Computed values

PBEsol ΔSCF on r2SCAN+rVV10 geometries run on pristine (-111) facet of m-HfO2, F atom (bonded to C; one of 5 alike) of intact adsorbed hexafluoroacetylacetone (enol), coverage 0.76 × 10¹⁴ cm⁻² (remark: not checked against measurements; at best metastable, as a reacted form is lower) finished: core-level F 1s binding-energy shift (relative to F bonded to C in gaseous Hhfac, a mean over 5 such atoms) = -1.11 eV
HSE06 ΔSCF on r2SCAN+rVV10 geometries run on OH-terminated amorphous Al2O3 (7.2 OH nm⁻²), F atom (bonded to Al of the surface) of reacted SF4 (split into F2OS (with O from the slab, with no bond to the surface), HF (with H from the slab, with no bond to the surface) and F (on Al)), coverage 0.90 × 10¹⁴ cm⁻² (remark: not checked against measurements; one small patch, and a learned potential made the glass; the surface is metastable, as it has a lower form; other products may be lower) finished: core-level F 1s binding-energy shift (relative to F bonded to S in gaseous SF4, a mean over 4 such atoms) = -3.95 eV
r2SCAN ΔSCF on r2SCAN+rVV10 geometries run on clean c-TaN(100) with a distorted structure, F atom (bonded to Ta of the surface) of reacted CF (split into C (on N and Ta) and F (on Ta)), coverage 0.65 × 10¹⁴ cm⁻² (remark: not checked against measurements; the thin slab distorts; the surface is metastable, as it has a lower form; the slab is probably too thin, so it may be 0.4 eV off; other products may be lower) finished: core-level F 1s binding-energy shift (relative to F bonded to H in gaseous HF, after adding the adsorbate-free surface's work function) = -6.73 eV, initial-state part of the F 1s shift (relative to F bonded to H in gaseous HF, after adding the adsorbate-free surface's work function) = -1.77 eV, final-state (screening) part of the F 1s shift (relative to F bonded to H in gaseous HF, after adding the adsorbate-free surface's work function) = -4.96 eV
r2SCAN ΔSCF on r2SCAN+rVV10 geometries run on amorphous SiO2 with 4.1 OH per nm², F atom (bonded to Ta; F-Ta 1.84 Å) of intact adsorbed TaF5, coverage 0.69 per nm² (remark: not checked against measurements; one small patch, and a learned potential made the glass; the surface is metastable, as it has a lower form) finished: core-level F 1s binding-energy shift (relative to F bonded to Ta in gaseous TaF5, a mean over 5 such atoms) = -1.02 eV, initial-state part of the F 1s shift (relative to F bonded to Ta in gaseous TaF5, a mean over 5 such atoms) = -0.28 eV, final-state (screening) part of the F 1s shift (relative to F bonded to Ta in gaseous TaF5, a mean over 5 such atoms) = -0.74 eV
r2SCAN ΔSCF run on bixbyite yttrium(III) oxide, Si dopant on an Y site complexed with a F dopant on an O site, charge 0, on the Y site with 6 O at 2.25 to 2.33 Å, atom: F with 3 Y at 2.25 to 2.38 Å and 2 O at 2.82 to 2.83 Å, part of the defect (remark: such values missed their lab check, which had only other elements) finished: core-level F 1s binding-energy shift (relative to F on O's site at charge +1) = -0.99 eV, initial-state part of the F 1s shift (relative to F on O's site at charge +1) = -1.06 eV, final-state (screening) part of the F 1s shift (relative to F on O's site at charge +1) = 0.07 eV
RPBE ΔSCF on r2SCAN+rVV10 geometries run on clean (111) surface of copper, F atom (bonded to P; one of 3 alike) of intact adsorbed PF3, coverage 1.14 × 10¹⁴ cm⁻² (remark: not checked against measurements) finished: core-level F 1s binding-energy shift (relative to F bonded to P in gaseous PF3, after adding the adsorbate-free surface's work function) = -2.27 eV
r2SCAN ΔSCF on r2SCAN+rVV10 geometries run on wurtzite ZnO(10-10) bearing 11.9 F per nm² after fluorination, F atom (in C5HF6O2; bonded to C; one of 6 alike) of reacted hexafluoroacetylacetone (enol) (split into C5HF6O2 (on Zn) and H (on O)), coverage 0.75 × 10¹⁴ cm⁻² (remark: not checked against measurements; the surface is metastable, as it has a lower form; other products may be lower) finished: core-level F 1s binding-energy shift (relative to F bonded to C in gaseous Hhfac, a mean over 6 such atoms) = -0.51 eV, initial-state part of the F 1s shift (relative to F bonded to C in gaseous Hhfac, a mean over 6 such atoms) = 0.51 eV, final-state (screening) part of the F 1s shift (relative to F bonded to C in gaseous Hhfac, a mean over 6 such atoms) = -1.02 eV
r2SCAN ΔSCF on r2SCAN+rVV10 geometries run on surface-hydroxylated bixbyite-structured In2O3(111) bearing 3.4 bridge-bonded OH per nm², F atom (in F5W; bonded to W; F-W 1.84 Å; one of 2 alike) of the adsorbed product of the step O-H* + WF6 → O-WF5* + HF, coverage 0.56 × 10¹⁴ cm⁻² (remark: not checked against measurements; the product may have lower forms; less sure, as electrons probably drifted into a level that the hole pulls down) finished: core-level F 1s binding-energy shift (relative to F bonded to W in gaseous WF6) = -2.75 eV, final-state (screening) part of the F 1s shift (relative to F bonded to W in gaseous WF6) = -1.32 eV
HSE06 ΔSCF on r2SCAN+rVV10 geometries run on clean (0001) surface of β-Si3N4, F atom (bonded to Si, and to Si of the surface; one of 2 alike) of intact adsorbed SiF4, coverage 0.67 × 10¹⁴ cm⁻² (remark: not checked against measurements; the surface is metastable, as it has a lower form; partly dissociated, with a bond stretched by over 18%; at best metastable, as a reacted form is lower) finished: core-level F 1s binding-energy shift (relative to F bonded to Si in gaseous SiF4) = -1.07 eV
HSE06 ΔSCF on r2SCAN geometries run on 2H-molybdenum(IV) sulfide (P63/mmc, no. 194), Se dopant on a S site complexed with a F dopant on a S site, 2H polytype, at the measured lattice, charge +1, atom: F with 3 Mo at 2.21 Å and 1 S at 2.80 Å, part of the defect (remark: such values missed their lab check, which had only other elements) finished: core-level F 1s binding-energy shift (relative to F on S's site at charge -1) = 2.67 eV
PBEsol ΔSCF on r2SCAN+rVV10 geometries run on hydroxylated monoclinic ZrO2(-111) surface (4.5 bridging OH/nm²), F atom (bonded to S, and to Zr of the surface) of intact adsorbed SF6, coverage 0.75 × 10¹⁴ cm⁻² (remark: not checked against measurements; less sure, as electrons probably drifted into a level that the hole pulls down) finished: core-level F 1s binding-energy shift (relative to F bonded to S in gaseous SF6) = -1.24 eV
HSE06 ΔSCF on r2SCAN+rVV10 geometries run on Cl-terminated Si0.5Ge0.5(100)-(2×1) (one Cl per dimer atom), F atom (in FN; bonded to N) of reacted NF3 (split into FN (on Ge and Si), F (on Si) and F (on Ge)), coverage 0.82 × 10¹⁴ cm⁻² (remark: not checked against measurements; one random arrangement of the alloy; other products may be lower; less sure, as electrons probably drifted into a level that the hole pulls down) finished: core-level F 1s binding-energy shift (relative to F bonded to N in gaseous NF3) = -3.81 eV
r2SCAN ΔSCF on r2SCAN+rVV10 geometries run on amorphous InGaZnO4 with 6.9 OH per nm², F atom (bonded to In of the surface; F-surface In 2.15 Å) of reacted ClF3 (split into ClF2O (with O from the slab, on In) and F (on In)), coverage 0.86 per nm² (remark: not checked against measurements; one small patch, and a learned potential made the glass; the surface is metastable, as it has a lower form; other products may be lower) finished: core-level F 1s binding-energy shift (relative to F bonded to Cl in gaseous ClF3, a mean over 3 such atoms) = -4.90 eV, initial-state part of the F 1s shift (relative to F bonded to Cl in gaseous ClF3, a mean over 3 such atoms) = -3.14 eV, final-state (screening) part of the F 1s shift (relative to F bonded to Cl in gaseous ClF3, a mean over 3 such atoms) = -1.76 eV
RPBE ΔSCF on r2SCAN+rVV10 geometries run on clean (110)-oriented NiAl surface, F atom (bonded to Al and Ni of the surface; one of 2 alike) of reacted SF4 (split into S (on Al and Ni), 2 × F (on Al and Ni) and 2 × F (on Al)), coverage 1.08 × 10¹⁴ cm⁻² (remark: not checked against measurements; other products may be lower) finished: core-level F 1s binding-energy shift (relative to F bonded to S in gaseous SF4, a mean over 4 such atoms, after adding the adsorbate-free surface's work function) = -4.96 eV
PBEsol ΔSCF on r2SCAN+rVV10 geometries run on Si(100)-(2×1), with one NH2 and one H on each dimer, and every NH2 on the same side of the row, F atom (bonded to B; one of 3 alike) of intact adsorbed BF3, coverage 0.85 per nm² (remark: not checked against measurements) finished: core-level F 1s binding-energy shift (relative to F bonded to B in gaseous BF3) = -4.78 eV
r2SCAN ΔSCF run on α-quartz germanium oxide (P3121, no. 152), Si dopant on a Ge site complexed with a F dopant on an O site, charge +1, atom: F with 1 Si at 1.59 Å, part of the defect (remark: such values missed their lab check, which had only other elements) finished: core-level F 1s binding-energy shift (relative to F on O's site at charge +1) = -1.38 eV, initial-state part of the F 1s shift (relative to F on O's site at charge +1) = -2.27 eV, final-state (screening) part of the F 1s shift (relative to F on O's site at charge +1) = 0.89 eV
r2SCAN ΔSCF run on Si2N2O (Cmc21), Al on Si's site next to F on O's site, charge 0, atom: F with 1 Si at 1.70 Å and 1 Al at 1.83 Å, part of the defect (remark: such values missed their lab check, which had only other elements) finished: core-level F 1s binding-energy shift (relative to F on O's site at charge +1) = -0.79 eV, initial-state part of the F 1s shift (relative to F on O's site at charge +1) = -1.06 eV, final-state (screening) part of the F 1s shift (relative to F on O's site at charge +1) = 0.27 eV
CCSD(T) with a fixed core hole on r2SCAN+rVV10 geometries run on gaseous phosphorus trifluoride (PF3), F atom (bonded to P; one of 3 alike), isolated molecule finished: core-level F 1s binding-energy shift (relative to F bonded to H in gaseous HF) = -0.17 eV
PBEsol ΔSCF on r2SCAN+rVV10 geometries run on (2×2)-O_hcp/Ru(0001) at θ_O = 0.25, F atom (in C4F5; bonded to C, and to Ru of the surface) of reacted hexafluorobutadiene (split into F (on Ru) and C4F5 (on O and Ru)), coverage 0.99 × 10¹⁴ cm⁻² (remark: not checked against measurements; other products may be lower) finished: core-level F 1s binding-energy shift (relative to F bonded to C in gaseous C4F6, F-C 1.31 Å, after adding the adsorbate-free surface's work function) = -4.02 eV
r2SCAN ΔSCF on r2SCAN+rVV10 geometries run on bare hexagonal La2O3(0001), F atom (bonded to 3 La of the surface; F-surface La 2.38 to 2.55 Å) of reacted NF3 (split into NO (with O from the slab, on La and O) and 3 × F (on La)), coverage 0.83 per nm² (remark: not checked against measurements; other products may be lower; a little less sure, as it converged slowly) finished: core-level F 1s binding-energy shift (relative to F bonded to N in gaseous NF3) = -5.66 eV, final-state (screening) part of the F 1s shift (relative to F bonded to N in gaseous NF3) = -1.97 eV
RPBE ΔSCF on r2SCAN+rVV10 geometries run on bare TiN(100), F atom (bonded to C; one of 2 alike) of intact adsorbed CF3, coverage 0.86 per nm² (remark: not checked against measurements; the hole is probably overscreened in this small cell) finished: core-level F 1s binding-energy shift (relative to F bonded to H in gaseous HF, after adding the adsorbate-free surface's work function) = -4.30 eV
HSE06 ΔSCF on r2SCAN+rVV10 geometries run on clean (110)-oriented GaAs surface, F atom (in F5W; bonded to W; F-W 1.89 Å; one of 4 alike) of the adsorbed product of the step WF6 → WF5* + F*, coverage 0.74 × 10¹⁴ cm⁻² (remark: not checked against measurements; the product may have lower forms; less sure, as electrons probably drifted into a level that the hole pulls down) finished: core-level F 1s binding-energy shift (relative to F bonded to W in gaseous WF6) = -3.25 eV
RPBE ΔSCF on r2SCAN+rVV10 geometries run on clean (110) surface of tungsten, F atom (bonded to 2 W of the surface; one of 2 alike) of the adsorbed product of the step WF5* → WF4* + F* (earlier: WF6 dissociates at its bond to F), coverage 0.88 × 10¹⁴ cm⁻² (remark: not checked against measurements; the product may have lower forms) finished: core-level F 1s binding-energy shift (relative to F bonded to W in gaseous WF6, after adding the adsorbate-free surface's work function) = -3.99 eV
r2SCAN ΔSCF run on 4H-carborundum, antisite Si on the C sublattice complexed with a F dopant on a C site, 4H polytype, charge -1, on the C site with 4 Si at 1.89 Å, atom: F with 1 Si at 1.60 Å, part of the defect (remark: such values missed their lab check, which had only other elements) finished: core-level F 1s binding-energy shift (relative to F on C's site at charge +1) = -2.02 eV, initial-state part of the F 1s shift (relative to F on C's site at charge +1) = -2.10 eV, final-state (screening) part of the F 1s shift (relative to F on C's site at charge +1) = 0.08 eV
HSE06 ΔSCF on r2SCAN geometries run on gallium(III) nitride, F dopant on a N site complexed with an Al dopant on a Ga site, charge 0, atom: F with 1 Al at 1.75 Å and 1 Ga at 2.00 Å, part of the defect (remark: such values missed their lab check, which had only other elements) finished: core-level F 1s binding-energy shift (relative to F on N's site at charge +2) = -1.41 eV
RPBE ΔSCF on r2SCAN+rVV10 geometries run on bare Ir(111), F atom (bonded to S; F-S 1.57 Å; one of 2 alike) of intact adsorbed SF4, coverage 0.98 per nm² (remark: not checked against measurements; at best metastable, as a reacted form is lower) finished: core-level F 1s binding-energy shift (relative to F bonded to S in gaseous SF4, F-S 1.56 Å, after adding the adsorbate-free surface's work function) = -3.19 eV
HSE06 ΔSCF on r2SCAN+rVV10 geometries run on clean (010) surface of β-Ga2O3, F atom (bonded to 2 Ga of the surface) of reacted SiF4 (split into F3Si (on Ga and O) and F (on Ga)), coverage 0.73 × 10¹⁴ cm⁻² (remark: not checked against measurements; the surface is metastable, as it has a lower form; other products may be lower) finished: core-level F 1s binding-energy shift (relative to F bonded to Si in gaseous SiF4) = -3.17 eV
PBEsol ΔSCF on r2SCAN+rVV10 geometries run on clean (110)-oriented RuAl surface, F atom (in FS; bonded to S) of reacted SF4 (split into FS (on Ru), F (on Al) and 2 × F (on Al and Ru)), coverage 1.00 × 10¹⁴ cm⁻² (remark: not checked against measurements; other products may be lower) finished: core-level F 1s binding-energy shift (relative to F bonded to S in gaseous SF4, a mean over 4 such atoms, after adding the adsorbate-free surface's work function) = -5.40 eV
HSE06 ΔSCF on r2SCAN+rVV10 geometries run on clean (10-10)-oriented AlN surface, F atom (bonded to C, and to Al of the surface; F-C 1.43 Å, F-surface Al 1.97 Å) of intact adsorbed hexafluoroacetylacetone (enol), coverage 1.08 × 10¹⁴ cm⁻² (remark: not checked against measurements; at best metastable, as a reacted form is lower) finished: core-level F 1s binding-energy shift (relative to F bonded to C in gaseous Hhfac, a mean over 3 such atoms) = -0.65 eV